First-principles data

When the (010) surface of Ga4N2PAs (Cm) (8.8 Å film) is calculated with r2SCAN, the IP is 5.05 eV. When the (100) surface of Zn2Ge3O8 (C2/m) (4.8 Å film) is calculated with HISS, the IP is 8.05 eV. When the Cs2HgSnTe4 (100) surface (I-42m) (film 13.5 angstroms in thickness) is calculated with HISS, the IP is 5.80 eV. We ran LDA on the (10-10) surface plane of MgSc<sub>2</sub>SnO<sub>6</sub> (P-3m1) (d<sub>slab</sub> = 11.6 Å) and found that its IP is 5.51 eV.